DFT results

At the DFT-LDA level, GdIr2Si2 in I4/mmm (+2% biaxial strain in the (001) plane) shows a density of states within about 0.4 eV of the Fermi level of 0.336 states/eV per atom and a largest spin moment on one atom of 7.141 μB.

At the DFT (r2SCAN) level, SrCaAu2Sb2 in Cm shows a density of states within about 0.4 eV of the Fermi level of 0.235 states/eV per atom and a highest zone-centre vibration of the computed cell of 180.1 cm⁻¹.